Computed values

* Al(CH3)ClI* → Al(CH3)I* + Cl*, Al/Cu-terminated η2-CuAl(001), axes b < c < a: RPBE//rev-vdW-DF2 (remark: this method puts whole depositions too far uphill) energy of reaction with all species adsorbed separately 0.18 eV
* WC-type TaN, pair made of a vacancy on the Ta sublattice and Mo at the Ta position (V_Ta–Mo_Ta), in the lowest-energy configuration along its migration path: RPBE (remark: not checked against measurements) solute local moment 0.0 Bohr magnetons, defect-induced change in total magnetic moment 0.5 Bohr magnetons
* the gas-phase ligand exchange Ir(Me-amd)(CO)2 + Al(CH3)3 → Ir(CH3)(CO)2 + Al(Me-amd)(CH3)2, Me-amd: N,N'-dimethylacetamidinate: PBE0-D3(BJ)//ωB97X-D3(BJ) (remark: not checked against measurements) ΔH_rxn at 298 K 29.1 kJ/mol
* perovskite BaZrO3 with 4 Sn for Zr in 8 formula units, one quasi-random cell, stress-free, space group P42/mmc, pseudocubic axes a ≤ b ≤ c: PBEsol on r²SCAN+rVV10 geometries (remark: this method missed its lab check) high-frequency dielectric constant along a 4.77, high-frequency dielectric constant along b 4.77, ε∞ along c 4.78
* 4H-SiC, Pt at the Si position (Pt_Si), 4H polytype, charge 0, spin 1, on the hexagonal site of Si, about Cs symmetry, nucleus: C with 3 Si at 1.85 to 1.90 Å and 1 Pt at 2.03 Å, 2.03 Å from the atom with the most spin, mean of 2 alike: r²SCAN on HSE06 geometries (remark: the ground state is unsure) net unpaired spin inside the atomic Voronoi polyhedron 0.132 electrons
* gaseous SiCl3(NH3), name: amminetrichlorosilicon: G0W0@ωB97X-D3(BJ)//ωB97X-D3(BJ) (remark: not checked against measurements) negative of the energy of occupied level 1 relative to vacuum, counted from the highest, degenerate levels grouped 8.1 eV, negative of the energy of occupied level 2 relative to vacuum, counted from the highest, degenerate levels grouped 11.2 eV, negative of the energy of occupied level 3 relative to vacuum, counted from the highest, degenerate levels grouped 11.4 eV, negative of the energy of occupied level 4 relative to vacuum, counted from the highest, degenerate levels grouped 11.7 eV, negative of the energy of occupied level 5 relative to vacuum, counted from the highest, degenerate levels grouped 11.7 eV, negative of the energy of occupied level 6 relative to vacuum, counted from the highest, degenerate levels grouped 12.0 eV
* MgZn3Se4 (P-43m), interstitial Ru, an ordered alloy: hybrid DFT (HSE06) (remark: a lower state may be missing; less sure for a partly filled d or f shell; the host's gap may be too narrow; this method missed its lab check) trap level Et − Ev (+2/+1) 1.06 eV, trap depth Ec − Et (+2/+1) 1.58 eV, trap level Et − Ev (+1/0) 1.78 eV, trap depth Ec − Et (+1/0) 0.86 eV
* near-interface oxygen vacancy in a-HfO2/a-SiO2, structural model 2, 1.0 Å into the amorphous HfO2 from interface 1, total charge +2, reaction: H in the O vacancy + H on a nearby anion → the vacancy + H2: hybrid DFT (HSE06) (remark: one path at one site in one model; not checked against measurements) reverse reaction barrier 0.16 eV
* splitting of the Ge-Ge bond by HF under aqueous conditions in the Ge(OH)F2-GeH3 cluster representing germanium, with 3 extra explicit water molecules and 1 M etchant, via an associative route: ωB97M-V/C-PCM//B3LYP-D4 (remark: this method missed its lab check) Gibbs free energy of association of the separated reactants into the reactant complex at 25 °C 26.1 kJ/mol, ΔG‡(TS1) vs. separated reactants (Ge–F formation + H transfer, 25 °C) 22.1 kJ/mol, Gibbs free energy change for forming the intermediate adduct from the separated reactants at 25 °C 25.3 kJ/mol, free-energy change at 25 °C on going from the separated reactants to the second transition state (in which Ge–Ge breaks and H is transferred) 201.5 kJ/mol, Gibbs free energy change from the separated reactants to the product complex at 25 °C 34.5 kJ/mol
* α-cristobalite SiO2(101) with 2.4 OSiMe3 and 2.4 OH per nm², surface C atom (bonded to 3 H, and to S of the adsorbate; 0.8 Å below the adsorbate-free surface's top heavy atom) beside reacted SO2 (turned into CH3O2S (with CH3 from the slab, on Si)), coverage 0.61 per nm²: r²SCAN ΔSCF on r²SCAN+rVV10 geometries (remark: its lab check passed, but had no case like this; one of several forms of this termination; other products may be lower) BE(C 1s) relative to E_vac of the surface prior to adsorption (single-line experimental calibration) 289.69 eV
* H-covered (000-1) surface of InN, reaction NH2(g) + H* → NH3(g) (abstraction by a radical) at a surface N atom, H on 3 of every 4 surface atoms, 1.30 nm² slab cell: transition-state theory on RPBE//r²SCAN+rVV10 (remark: r2SCAN+rVV10 missed its lab check on barriers; the barrier may be largely the molecule's release from another site) log10 of the reaction rate per free site in s⁻¹ from the gas at 1 Torr and 400 °C 2.5, log10 of the reaction rate per free site in s⁻¹ from the gas at 1 Torr and 550 °C 2.7, log10 of the reaction rate per free site in s⁻¹ from the gas at 1 Torr and 700 °C 2.9
* monolayer of SnS-type PbSnSe2 whose upper sublayer holds Sn and Se and whose lower sublayer holds Pb and Se, coherent reversal path at constant lattice: HSE06 on r²SCAN+rVV10 geometries (remark: not checked against measurements; not at this method's own saddle) E_barrier (polarization switching) 12.73 meV per 4-atom cell